{"compound": "adsorbed Ir(CH3C(O)CC(CH3)O)(C2H4)2 on the (211) surface of iridium", "method": "rev-vdW-DF2", "C-H bond length within the adsorbate [Å]": 1.19, "Ir-O bond length within the adsorbate [Å]": 2.13, "longest C-O bond length within the adsorbate [Å]": 1.28}
{"compound": "CH4 adsorbed on the CH3-precovered Al-terminated θ-CuAl2(001) surface (4.1 CH3/nm²)", "system": "1.46 nm² surface supercell", "method": "rev-vdW-DF2", "remark": "the surface itself rearranges", "C-H bond length within the adsorbate [Å]": 1.10}